Simulation summary

We ran optB88-vdW//r²SCAN+rVV10 on the reaction [C6H17N2Si]* + Ti(NMe2)4 → NMe2* + [C6H17N2Si]Ti(NMe2)3* (Ti(NMe2)4 = tetrakis(dimethylamido)titanium) at a full inhibitor layer of bis(dimethylamino)dimethylsilane (bound by SiMe2(NMe2)2 → SiC6H17N2* + ½ H2; 1.9 per nm²), less one molecule per cell, on bare ruthenium(0001) (simulation cell cross-section 1.57 nm²) (remark: not checked against measurements; from a constrained structure, not a true saddle) and found that its TS energy relative to separated reactants is 1.38 eV and its activation barrier from the adsorbed state is 2.71 eV.
When the reaction O-[C8H11O2Si]* + HfCp(NMe2)3 → O-Hf(C5H5)(NMe2)2* + [C8H11O2Si]NMe2 (HfCp(NMe2)3 = (cyclopentadienyl)tris(dimethylamido)hafnium) at a full inhibitor layer of trimethoxy(phenyl)silane (bound by SiPh(OMe)3 + H* → SiC8H11O2* + CH4O; 2.1 per nm²), less one molecule per cell, on a-SiO2 with a surface OH coverage of 4.1 per nm² (simulation cell cross-section 1.45 nm²) is calculated with optB88-vdW//r²SCAN+rVV10 (remark: not checked against measurements; an unconfirmed saddle; one patch of a glass that a learned potential made; the reference layer relaxed to a lower form; the slab has a lower form), the TS energy relative to separated reactants is 0.42 eV and the activation barrier from the adsorbed state is 1.89 eV.
When the reaction N-H* + Ru(EtCp)(dmpd) → N-Ru(EtCp)* + Hdmpd (Ru(EtCp)(dmpd) = (2,4-dimethylpentadienyl)(ethylcyclopentadienyl)ruthenium) at a full inhibitor layer of butanal (bound by butanal → C4H8O*; 0.9 per nm²) on amorphous Si3N4 surface with 4.3 NH2 nm⁻² and 4.3 NH nm⁻² (simulation cell cross-section 1.16 nm²) is calculated with rev-vdW-DF2//r²SCAN+rVV10 (remark: not checked against measurements; from a constrained structure, not a true saddle; its edge-sharing tetrahedra may be unusually reactive; one patch of a glass that a learned potential made; the slab has a lower form), the TS energy relative to separated reactants is 0.58 eV and the ΔE‡ shift of the TS level by the inhibitor (inhibited − uninhibited, best site on each) is 0.17 eV.
When the reaction HfCl4 → HfCl3* + Cl* at a full inhibitor layer of HCOOH (bound by HCOOH → CHO2* + ½ H2; 7.4 per nm²), less one molecule per cell, on bare tungsten(110) (simulation cell cross-section 1.48 nm²) is calculated with r²SCAN+rVV10 (remark: not checked against measurements), the TS energy relative to separated reactants is -0.86 eV, the activation barrier from the adsorbed state is 1.10 eV, the ΔE‡ shift of the TS level by the inhibitor (inhibited − uninhibited, best site on each) is 2.16 eV and the ΔE_r for forming the adsorbed products from the non-interacting reactants is -0.94 eV.
We ran rev-vdW-DF2//r²SCAN+rVV10 on the reaction [CH3S]* + Mo(CO)6 → [CH3S]Mo(CO)5* + CO at a full inhibitor layer of methanethiol (bound by MeSH + OH* → CH3S* + H2O; 4.5 per nm²), less one molecule per cell, on a-Al2O3 with a surface OH coverage of 7.2 per nm² (simulation cell cross-section 1.11 nm²) (remark: not checked against measurements; an unconfirmed saddle; one patch of a glass that a learned potential made; the slab has a lower form) and found that its TS energy relative to separated reactants is 0.54 eV and its activation barrier from the adsorbed state is 1.09 eV.